First-principles data

Q: What does MN15 give for the cesium chromium telluride CsCrTe2 (R3m, No. 160) (under 1 GPa)?
A: The total magnetic moment per atom is 0.75 μB/atom.

Q: What does DFT-HSE06 give for intermetallic Zn7Cu (Fmmm, No. 69) (-4.5% biaxial strain in (010), no Poisson relaxation)?
A: The calculated energy gap is 0.00 eV.

Q: What does DFT-r2SCAN give for intermetallic VPd7 (Fm-3m, No. 225)?
A: The average volume per atom is 14.8 A^3/atom.

Q: What does HSE12s give for an isolated sheet of Sn2SeTe?
A: The valence band maximum below the vacuum level is 4.46 eV.